DFT results

[DD-r2SCANH] Sr2TeSeV4O16 (space group C2/m), at 6 GPa: calculated band gap = 2.37 eV